At the B3LYP-D4/C-PCM with 12 explicit outer waters level, [ZnCl(OH)(H2O)2] in aqueous solution (tetrahedral shape, 2S + 1 = 1) shows a mean bond length ⟨Zn–Cl⟩ of 2.286 Å, a mean bond length ⟨Zn–OH⟩ of 1.936 Å, a mean Zn–O(water) bond distance of 2.032 Å, a number of hydrogen bonds donated to outer-sphere water molecules of 4 and a number of H-bonds accepted from outer-shell waters of 3.